DFT results

Task: estimate the HSE06 ΔSCF on r2SCAN+rVV10 geometries result for a C atom (in a molecule with no bond to the surface; bonded to 3 H and C) of intact adsorbed SiMe3(OEt) on α-cristobalite SiO2(101) surface with 4.9 single silanol groups per nm² (adsorbate coverage of 0.61 per nm²) (remark: its lab check passed, but had no case like this).
Answer: C 1s binding energy (referenced to the vacuum level of the adsorbate-free surface, calibrated to one measured line) 290.50 eV

Q: What does HSE06 on r2SCAN geometries give for a Ga atom (neighbours O at 1.93, 1.96, 1.98 and 2.04 Å; nearest metal Ga at 2.81 Å; 1.82 Å from the defect) with the most spin in its sphere at an O vacancy (charge +1; the missing O was bonded to 1 In, 2 Ga and 1 Zn; nearest metals Ga at 1.8 Å, In at 2.3 Å, Zn at 2.7 Å, Ga at 2.8 Å and Zn at 3.2 Å) in In-Ga-Zn oxide (amorphous, 1:4:1 metal atomic ratio) (remark: a learned potential made the glass; this form is never the stable one in HSE06)?
A: The s contribution to the local spin moment in the PAW sphere is 0.095 electrons, the p-projected spin density integrated over the atomic PAW sphere is 0.088 electrons and the d spin density integrated over the atom's PAW sphere is 0.013 electrons.

Q: What does TASK give for Si-site C complexed with H in the vicinity of the interface between SiO2 and basal-plane 4H-SiC (3.2 Å deep in 4H-SiC, interface 1, Si-face (0001) 4H-SiC/SiO2) (remark: one site in one model; shallow levels aren't counted; the passivant doesn't stay bonded at the defect)?
A: The thermodynamically stable charge state with E_F at the 4H-SiC valence band maximum is 1 e and the stable charge q for a Fermi energy at the 4H-SiC conduction-band edge is -1 e.

Q: What does r2SCAN give for Na5Sn2 (R-3m) (crystal structure from r2SCAN)?
A: The average Fermi velocity is 5.89 ×10⁵ m/s.

Q: What does RPBE on r2SCAN geometries give for Au diffusion via vacancies in CoSi2 (Fm-3m) (substitutional on the Si site, paired with a Si vacancy, chemical potentials limited by the elemental phases or spontaneous vacancy formation, competing compounds neglected) (remark: the same calculation in r2SCAN missed its lab check; diffusion in real samples may be far faster)?
A: The diffusion activation energy at the equilibrium vacancy concentration under Co-rich conditions is 1.78 eV and the diffusion activation energy at the equilibrium vacancy concentration under Si-rich conditions is 2.40 eV.

Task: estimate the r2SCAN+rVV10 result for the band of the O-H stretch of OH bonded to Si (the higher in wavenumber of 2 such; one mode per cell) on amorphous Si2N2O with 1.7 NH2, 3.4 OH and 3.4 NH per nm² (1.2 nm² cell) (remark: such values missed their lab check in r2SCAN+rVV10; one small patch, and a learned potential made the glass).
Answer: ω_harm 3806 cm⁻¹, anharmonic wavenumber estimated from a Morse potential 3620 cm⁻¹ and ω_harm (D in place of H) 2771 cm⁻¹

Q: What does r2SCAN give for an unsupported 0.76-nm-thick nanosheet with (10-10) faces, made of WC (P-6m2) (asymmetric slab of 6 atomic layers, C-terminated top surface, T = 300 K, transport along [1-210]) (remark: not checked against measurements; a lower magnetic state may have been missed; magnetic here, unlike the bulk, perhaps spuriously; functionals differ widely on its moments)?
A: The conductance per unit width in the ballistic limit (Fermi energy shifted by -0.2 eV) is 12.1 G₀/nm, the conductance per unit width in the ballistic limit (Fermi energy shifted by -0.1 eV) is 11.7 G₀/nm, the conductance per unit width in the ballistic limit (Fermi energy shifted by +0.1 eV) is 9.06 G₀/nm and the conductance per unit width in the ballistic limit (Fermi energy shifted by +0.2 eV) is 8.09 G₀/nm.

Q: What does optB88-vdW//rev-vdW-DF2 give for the TiSi(210) surface reaction SiBr2Cl* → SiBrCl* + Br* (Si-terminated slab, cell edges b < c < a) (remark: the same calculation in rev-vdW-DF2 missed its lab check)?
A: The forward barrier E_a,fwd, referenced to the adsorbed reactant is 0.07 eV.

Task: estimate the scalar-relativistic MP2 result for an isolated pair of neutral B and Br atoms (lowest electronic state found, relative to the separate atoms) (remark: not checked against measurements).
Answer: energy relative to the separated atoms at R = 0.9 Å 57.36 eV, energy relative to the separated atoms at R = 1 Å 34.72 eV, energy relative to the separated atoms at R = 1.1 Å 19.73 eV, energy relative to the separated atoms at R = 1.2 Å 10.00 eV, energy relative to the separated atoms at R = 1.3 Å 3.825 eV and energy relative to the separated atoms at R = 1.4 Å -0.009 eV

Q: What does rev-vdW-DF2 give for the reaction Al(acac)(CH3)* → Al(acac)* + CH3* on Al/Ni-terminated NiAl(110) (acac: acetylacetonate) (remark: this method missed its lab check)?
A: The forward barrier E_a,fwd, referenced to the adsorbed reactant is 0.88 eV.

Q: What does rev-vdW-DF2 + harmonic transition-state theory give for C diffusion toward the bulk at the Si-terminated Mo3Si(110) surface (1.5 C/nm², most stable site at depth ≤ 2.15 Å → most stable site at 2.15–4.3 Å depth) (remark: not checked against measurements)?
A: The decimal logarithm of the rate constant k in reciprocal seconds at 200 °C is -4.9, the decimal logarithm of the rate constant k in reciprocal seconds at 300 °C is -1.8 and the decimal logarithm of the rate constant k in reciprocal seconds at 400 °C is 0.4.

Q: What does PBE0-D3(BJ)//ωB97X-D3(BJ) give for the gas-phase ion-pair formation e⁻ + FeCp → Fe⁺ + Cp⁻ + e⁻ (remark: not checked against measurements; a ground state's spin is unsure)?
A: The thermochemical onset at 0 K is 8.61 eV.